First-principles data

compound, symmetry, method, cell volume per atom [Å³/atom]
intermetallic Ag3Pd5, #44, DFT-r2SCAN, 15.7